r2SCAN+rVV10 run on monoclinic Ni1 Pd1 Pt1 Si3 in #6 finished: theoretical E_g = 0.0 eV
r²SCAN run on orthorhombic Ca3 N1 Sb2 Sc1 in #71, +1% axial strain in the [010] direction finished: E(ε) − E(0) = 0.907 meV atom⁻¹, σ_uniaxial (tensile > 0) = 1.236 GPa